Formula & Space group & Case & Method & Remark & Result \\
\hline
MoSi$_2$ & I4/mmm, tetragonal & indium replacing silicon (In$_\text{Si}$) & RPBE & not checked against measurements & formation energy relative to that of In's most stable site (extreme Mo-rich limit, where a native defect costs no energy) 0.00 eV; formation energy relative to that of In's most stable site (extreme Si-rich limit, where a native defect costs no energy) 1.70 eV; formation energy relative to that of In's most stable site (chemical potentials midway between their two extremes) 0.00 eV \\
NiAl & Pm-3m & In on Ni's site & PBEsol & not checked against measurements & formation energy relative to that of In's most stable site (extreme Ni-rich limit, where a native defect costs no energy) 2.70 eV; formation energy relative to that of In's most stable site (extreme Al-rich limit, where a native defect costs no energy) 0.71 eV; formation energy relative to that of In's most stable site (chemical potentials midway between their two extremes) 1.70 eV \\
CoSi & P2$_1$3, cubic & indium replacing cobalt (In$_\text{Co}$) & PBEsol & not checked against measurements; may not be converged with the cell's size & formation energy relative to that of In's most stable site (extreme Co-rich limit, where a native defect costs no energy) 4.15 eV; formation energy relative to that of In's most stable site (extreme Si-rich limit, where a native defect costs no energy) 0.08 eV; formation energy relative to that of In's most stable site (chemical potentials midway between their two extremes) 2.12 eV \\